Computed values

- TiRu2Ni3Al4 in P4mm: HSE12s average DOS within approximately ±0.2 eV of the Fermi level 0.299 states/eV per atom
- CaIn2Ge2 in P-3m1: HSE06 average DOS within approximately ±0.2 eV of the Fermi level 0.080 states/eV per atom
- VW3Cr4 in P4/mmm, (110) surface, 8.4 Å film: r²SCAN+rVV10 average DOS within approximately ±0.2 eV of the Fermi level 0.840 states/eV per atom
- Mg2B(010) surface in C2/m, 9.4 Å thick film: HSE12s (remark: doubtful) average DOS within approximately ±0.2 eV of the Fermi level 0.296 states/eV per atom
- Rh3Cu4 in I4/mmm: SCAN+rVV10 average DOS within approximately ±0.2 eV of the Fermi level 0.914 states/eV per atom
- RuPt(10-11) surface in R-3m, 7.0 Å thick film: HSE12s average DOS within approximately ±0.2 eV of the Fermi level 0.832 states/eV per atom
- GdPtP(11-20) surface in P-6m2, 4.1 Å thick film: HSE06 average DOS within approximately ±0.2 eV of the Fermi level 0.215 states/eV per atom, near-EF spin polarization 53.44 %, maximum local spin moment 7.065 μB
- Au2Cu(10-10) surface in P-62m, 19.5 Å thick film: vdW-DF3-opt1 average DOS within approximately ±0.2 eV of the Fermi level 0.300 states/eV per atom
- Ti5MoMn6(001) surface in Immm, 6.2 Å thick film: PBEsol average DOS within approximately ±0.2 eV of the Fermi level 1.167 states/eV per atom, near-EF spin polarization -37.82 %, maximum local spin moment 1.829 μB
- MgPd8 in I4/mmm: SCAN+rVV10 average DOS within approximately ±0.2 eV of the Fermi level 1.157 states/eV per atom
- Ti3Ir2Pt(101) surface in P4/mmm, 11.1 Å thick film: r²SCAN+SOC average DOS within approximately ±0.2 eV of the Fermi level 0.739 states/eV per atom
- V3Mo2Ru in P4/mmm: optB88-vdW average DOS within approximately ±0.2 eV of the Fermi level 0.739 states/eV per atom
- AlB2-type BaGa2(11-20) surface, 13.1 Å thick film: PBEsol average DOS within approximately ±0.2 eV of the Fermi level 0.893 states/eV per atom
- Ta5Mo4Co(110) surface in P4/mmm, 4.5 Å thick film: HSE06 (remark: doubtful) average DOS within approximately ±0.2 eV of the Fermi level 0.841 states/eV per atom
- BaAg5Zn2(010) surface in Immm, 3.8 Å thick film: PBEsol (remark: doubtful) average DOS within approximately ±0.2 eV of the Fermi level 0.582 states/eV per atom
- HfIr5Al4 in P4/mmm: BEEF-vdW average DOS within approximately ±0.2 eV of the Fermi level 0.210 states/eV per atom
- CoNiAs(010) surface in Pnma, 7.0 Å thick film: v2-sregTM average DOS within approximately ±0.2 eV of the Fermi level 0.717 states/eV per atom
- ZrSnS2Te2 in Pm, atomically thin sheet, N = 3 layers: HSEsol average DOS within approximately ±0.2 eV of the Fermi level 0.206 states/eV per atom
- CuTiGe(010) surface in Pnma, 9.5 Å thick film: PBEsol average DOS within approximately ±0.2 eV of the Fermi level 0.729 states/eV per atom
- MnNi2Zn(110) surface in Fm-3m, 6.0 Å thick film: r²SCAN+rVV10 average DOS within approximately ±0.2 eV of the Fermi level 0.497 states/eV per atom, maximum local spin moment 4.016 μB
- Mg3Ir2Ag(110) surface in P4/mmm, 9.0 Å thick film: optB88-vdW average DOS within approximately ±0.2 eV of the Fermi level 0.477 states/eV per atom
- RuIr in P-3m1: r²SCAN+rVV10 average DOS within approximately ±0.2 eV of the Fermi level 0.844 states/eV per atom, mean Fermi speed 5.380 10⁵ m/s
- PtCoGe in P3m1: HSE12s average DOS within approximately ±0.2 eV of the Fermi level 0.252 states/eV per atom, near-EF spin polarization 0.08 %, maximum local spin moment 2.266 μB
- RuPdO4(010) surface in Cmmm, 9.5 Å thick film: mBEEF average DOS within approximately ±0.2 eV of the Fermi level 0.918 states/eV per atom
- Ti2NiAu(110) surface in P4mm, 11.1 Å thick film: HSE06 average DOS within approximately ±0.2 eV of the Fermi level 0.505 states/eV per atom
- Sr2PtIn6(10-10) surface in P-3m1, 11.2 Å thick film: r2SCAN (remark: doubtful) average DOS within approximately ±0.2 eV of the Fermi level 0.411 states/eV per atom
- TaW4Ir5 in P4/mmm: r²SCAN+rVV10 average DOS within approximately ±0.2 eV of the Fermi level 0.485 states/eV per atom
- Hf2NiSi2 in C2/m: HSEsol average DOS within approximately ±0.2 eV of the Fermi level 0.399 states/eV per atom
- Ta3Cr, (110) film, about 9 Å thick, with Mn for the outermost Cr: optPBE-vdW average DOS within approximately ±0.2 eV of the Fermi level 1.008 states/eV per atom
- Ti3In in Pm-3m: HSE06 average DOS within approximately ±0.2 eV of the Fermi level 0.796 states/eV per atom
- Ta2Mo3 in P4/mmm: PBEsol average DOS within approximately ±0.2 eV of the Fermi level 0.542 states/eV per atom
- ScAuAg, film with its surfaces parallel to the (100) planes, approximately 9 Å thick: HISS+SOC average DOS within approximately ±0.2 eV of the Fermi level 0.373 states/eV per atom